Computed values

According to PBEsol on HSE06 geometries, Cl on O's site next to a vacancy of O in monoclinic ZrO2 (P21/c) (charge 0, spin 1/2, on the O site with 3 Zr at a mean 2.09 Å and the O site with 3 Zr at a mean 2.09 Å, about C1 symmetry, nucleus: Zr with 6 O at 2.03 to 2.32 Å, 4.01 Å from the atom with the most spin) (remark: hardly checked against measurements for such a metal; the orbital term is left out, and may be large; the isotropic part lacks core polarization) has a Zr-91 spin-dipolar hyperfine constant A_dip (A∥ = A_iso + 2A_dip) of 0.67 MHz. According to r2SCAN on HSE06 geometries, the Ta_Hf defect in HfZrO4 (HZO) (Pc) (polar orthorhombic phase, Hf and Zr in alternate (001) planes, charge 0, spin 1/2, about C1 symmetry, nucleus: Zr with 7 O at 2.04 to 2.26 Å, 3.92 Å from the atom with the most spin) (remark: hardly checked against measurements for such a metal; the isotropic part lacks core polarization; in a test radical the isotropic part was over 25% off the all-electron value) has a Zr-91 spin-dipolar hyperfine constant A_dip (A∥ = A_iso + 2A_dip) of -0.74 MHz.